Crystal; Symmetry; Case; Functional; Remark; Result; lab value
intermetallic Sc3TiCo4; Im-3m, No. 229; -; r2SCAN; -; total magnetic moment per atom 0.2 μ_B/atom; -
lithium copper telluride Li4Cu2Te3; P-3m1, No. 164; -; r²SCAN+D4; -; "rigidity modulus 19 GPa; Young's modulus E 49 GPa"; -
MoOF2; Cmcm, No. 63; temperature: 300; r²SCAN+U+rVV10; -; "four-phonon scattering fraction for heat-carrying modes at 300 K from the Boltzmann transport equation with r2SCAN+U 18.5 %; phonon mean free path at 50% cumulative lattice thermal conductivity at 300 K (BTE, r2SCAN+U) 8.6 nm"; -
GeSi2As3; Cm, No. 8; -; r²SCAN+rVV10; -; K_0 37 GPa; -
rubidium mercury sulfide Rb2Hg7S8; P-3m1, No. 164; -; r²SCAN+rVV10; -; total magnetic moment per atom 0.0 μ_B/atom; -
ZrPd2Be3; P6/mmm; (30-31) surface; r²SCAN+rVV10; -; surface energy per unit area 2.3 J/m2; -
Rh2O3(II)-type Al2O3; -; -; HSE06; -; "HSE06 lattice thermal conductivity in the a direction at 300 K from the phonon BTE 19.51 W m⁻¹ K⁻¹; κ_ph,b (300 K, HSE06 BTE) 23.31 W m⁻¹ K⁻¹; HSE06 lattice thermal conductivity κ_lat in the c direction at 300 K from the phonon Boltzmann equation 19.75 W m⁻¹ K⁻¹; HSE06 BTE mean free path Λ_50 at 50% thermal conductivity accumulation at 300 K 30.2 nm; mean lattice contribution to the thermal conductivity at 300 K with all elements monoisotopic (Boltzmann equation, HSE06) 20.91 W m⁻¹ K⁻¹; fractional four-phonon scattering rate Γ_4/Γ_tot of heat-carrying phonons at 300 K from the HSE06 Boltzmann transport equation (BTE) 2.9 %"; "Al2O3 (corundum, R-3c): thermal conductivity 0.3 W/(cm K) (in the basal plane, 298 K); Al2O3 (sapphire, R-3c): thermal conductivity 35 W/(m K) (single crystal, along c, 311 K, high vacuum apparatus)"
BeZn8As6; P-1; -; HSE06; -; theoretical E_g (direct) 1.17 eV; -
CuHgTeI; Pmma; -; HSE06+D3; -; volume 30 A^3/atom; -
scandium titanium nitride Sc2Ti2N3; C2/m, No. 12; -; r2SCAN; -; E_form -1.8 eV/atom; -
copper manganese aluminum telluride Cu4Mn13Al11Te32; P-4, No. 81; -; r²SCAN+rVV10, Reuss's bound at 300 K; -; B_R (300 K, r2SCAN) 38.6 GPa; -
RbBaBiInO6; F-43m; -; G0W0@r²SCAN; -; "Fermi-level band narrowing in r2SCAN-based single-shot GW 7 %; occupied bandwidth from G₀W₀ on top of r²SCAN 6.48 eV; G0W0 quasiparticle weight at the Fermi level (r2SCAN starting point) 0.44"; -
Pt5P5HS5Cl2; Cc; -; r²SCAN with the gap of HSE06, with independent particles; -; "film extinction coefficient at 248 nm 1.64; film refractive index at 248 nm 2.78"; -
ScHfAu4; P4/mmm; gap: HSE06, wavelength: 273, period: 110, width: 33, height: 165; r²SCAN, with independent particles; -; "film refractive index at 273 nm 2.74; film extinction coefficient at 273 nm 2.13"; -
FeCo4Ni2CuB4; Pm, No. 6; (111) face; r2SCAN; -; surface energy per unit area 2.6 J/m2; -
Y2SbTe4; R-3m, No. 166; (0001) face; r²SCAN+rVV10; -; work function Φ 4.8 eV; -
manganese iron silicide Mn5Fe3Si16; P4/mmm, No. 123; -; r2SCAN; the magnetic order is undecided; total magnetic moment per atom 0.1 μ_B/atom; -
intermetallic MgRh3Zn2; P-3m1, No. 164; -; PBEsol; -; "rigidity modulus 76 GPa; Young's modulus E 199 GPa"; -
AlWO4; Immm; -; r2SCAN; -; E_form -2.7 eV/atom; -
intermetallic La12Ni5Bi; Immm, No. 71; -; r2SCAN; -; E_form -0.3 eV/atom; -
3R-MoTe2; R3m; (0001) surface; r²SCAN+rVV10; -; surface energy per unit area 0.2 J/m2; -
Si2Te3; C2/m, No. 12; -; r2SCAN; -; "rigidity modulus 4 GPa; Young's modulus E 11 GPa"; -
Mg2Ni3Ge; R-3m; spin-orbit: if heavy; phonons alone in r²SCAN, at 300 K; -; "r2SCAN electron-phonon resistivity at 300 K, SOC-corrected where applicable 11.13 μΩ-cm; electron mean free path λ at 300 K (r2SCAN, with any SOC correction) 15.1 nm"; -
AgCuHgZnBr6; P2221; -; DD-r²SCANH with spin-orbit coupling; -; theoretical band gap 2.6 eV; -
Cd2Se3S; P2_1, No. 4; (102) face; r2SCAN; -; surface energy per unit area 0.4 J/m2; -
HfTiNb2O6N2; P-1, No. 2; -; r2SCAN; -; E_form -2.7 eV/atom; -
hafnium tin oxide HfSn2O4; P4_2/mbc, No. 135; -; r2SCAN; -; total magnetic moment per atom 0.0 μ_B/atom; -
Sn2SeS; R3m, No. 160; (10-14) face; r2SCAN; -; surface energy per unit area 0.1 J/m2; -
intermetallic Ni3ZnGa2; P6/mmm, No. 191; spin-orbit: if heavy; r2SCAN; -; ρ(300 K) for 8 nm × 8 nm wire (r2SCAN, SOC-corrected where applicable) 9.1 μΩ-cm; -
CaFe2O4-type BaLa2O4; -; -; r2SCAN; -; K_0 88 GPa; -
BeS3; I-43m; -; HSE06; -; theoretical band gap 2.4 eV; -
Li3MgHf8Zr4N16; C2/m, No. 12; -; r²SCAN, for the best-conducting or the mean polarisation; -; lowest plasmon excitation energy (polarization-averaged or polarized along the best-conducting direction) 1.94 eV; -